Relaxed structures from a DFT study of the reaction O3* → O2* + O* on Ir(111) precovered with 7.8 CO per nm²

They can include metastable forms and reference structures, such as a clean host or a free molecule. Learned potentials proposed many of the starting structures, and made any amorphous part.

A slab (C8Ir96O8), relaxed in rev-vdW-DF2 with the first 64 atoms held:
112
Lattice="10.9144 0 0 -5.4572 9.4522 0 0 0 27.5" pbc="T T F"
Ir 1.364 0.788 6
Ir 4.093 0.788 6
Ir 6.822 0.788 6
Ir 9.55 0.788 6
Ir 0 3.151 6
Ir 2.729 3.151 6
Ir 5.457 3.151 6
Ir 8.186 3.151 6
Ir -1.364 5.514 6
Ir 1.364 5.514 6
Ir 4.093 5.514 6
Ir 6.822 5.514 6
Ir -2.729 7.877 6
Ir 0 7.877 6
Ir 2.729 7.877 6
Ir 5.457 7.877 6
Ir 0 0 8.228
Ir 2.729 0 8.228
Ir 5.457 0 8.228
Ir 8.186 0 8.228
Ir -1.364 2.363 8.228
Ir 1.364 2.363 8.228
Ir 4.093 2.363 8.228
Ir 6.822 2.363 8.228
Ir -2.729 4.726 8.228
Ir 0 4.726 8.228
Ir 2.729 4.726 8.228
Ir 5.457 4.726 8.228
Ir -4.093 7.089 8.228
Ir -1.364 7.089 8.228
Ir 1.364 7.089 8.228
Ir 4.093 7.089 8.228
Ir 0 1.575 10.456
Ir 2.729 1.575 10.456
Ir 5.457 1.575 10.456
Ir 8.186 1.575 10.456
Ir -1.364 3.938 10.456
Ir 1.364 3.938 10.456
Ir 4.093 3.938 10.456
Ir 6.822 3.938 10.456
Ir -2.729 6.301 10.456
Ir 0 6.301 10.456
Ir 2.729 6.301 10.456
Ir 5.457 6.301 10.456
Ir -4.093 8.665 10.456
Ir -1.364 8.665 10.456
Ir 1.364 8.665 10.456
Ir 4.093 8.665 10.456
Ir 1.364 0.788 12.684
Ir 4.093 0.788 12.684
Ir 6.822 0.788 12.684
Ir 9.55 0.788 12.684
Ir 0 3.151 12.684
Ir 2.729 3.151 12.684
Ir 5.457 3.151 12.684
Ir 8.186 3.151 12.684
Ir -1.364 5.514 12.684
Ir 1.364 5.514 12.684
Ir 4.093 5.514 12.684
Ir 6.822 5.514 12.684
Ir -2.729 7.877 12.684
Ir 0 7.877 12.684
Ir 2.729 7.877 12.684
Ir 5.457 7.877 12.684
Ir 1.351 2.346 14.885
Ir 9.552 2.347 14.887
Ir 4.094 2.371 14.885
Ir 6.838 2.364 14.887
Ir 0.002 4.729 14.866
Ir 2.744 4.745 14.889
Ir 5.48 4.747 14.917
Ir 8.169 4.731 14.912
Ir -1.372 7.084 14.887
Ir 1.384 7.104 14.91
Ir -2.749 9.434 14.885
Ir 0.006 9.441 14.885
Ir 2.735 9.43 14.915
Ir 5.46 9.443 14.95
Ir 4.096 7.093 14.955
Ir 6.82 7.083 14.955
Ir 2.767 1.59 17.04
Ir 5.433 1.579 17.034
Ir 8.19 1.576 17.035
Ir -1.325 3.935 17.035
Ir 1.377 3.932 17.027
Ir 4.09 3.892 17.049
Ir 0.013 6.274 17.029
Ir -1.354 8.68 17.033
Ir 0.019 1.637 17.302
Ir 6.838 3.872 17.289
Ir 2.701 6.247 17.298
Ir -2.649 6.28 17.286
Ir 5.464 6.269 17.252
Ir -4.033 8.69 17.273
Ir 1.312 8.691 17.29
Ir 4.078 8.687 17.252
C 0.023 2.007 19.114
C 6.906 3.509 19.102
C 2.455 6.017 19.116
C -2.301 6.185 19.101
C 5.479 6.167 19.099
C -3.799 8.844 19.103
C 0.984 8.83 19.106
C 4.005 8.804 19.098
O 0.029 2.257 20.243
O 6.961 3.255 20.229
O -2.072 6.115 20.232
O -3.643 8.946 20.243
O 0.756 8.921 20.235
O 2.285 5.872 20.25
O 5.497 6.105 20.253
O 3.957 8.878 20.25
